Simulation summary

LiYPo2 (11-20) surface in R-3m, #166, 13.1 Å film
functional: GGA-PBEsol
IP: 4.57 eV

strontium peroxide (010) surface in C2/c, #15, 7.6 Å film
functional: mBEEF
IP: 3.98 eV